Formula	Case	Method	Remark	Ga 2p core-level binding energy shift relative to the Ga average in the defect-free film [eV]
non-crystalline InGaZnO4 formed by cooling at 3 kelvin per picosecond	Ga atom (neighbours O at 1.79, 1.80 and 1.85 Å; H at 1.68 Å; nearest metal Zn at 2.96 Å; 1.64 Å from the defect) at an O vacancy holding one H (charge +1; as H on metal; the missing O was bonded to 2 In, 1 Ga and 1 Zn; nearest metals Ga at 1.6 Å, Zn at 2.0 Å, In at 2.2 Å, In at 2.6 Å and Zn at 3.3 Å)	HSE06 ΔSCF on r²SCAN geometries	not checked against measurements; a learned potential made the glass; without the cell's charged background, about 0.2 eV higher per unit of positive charge	0.41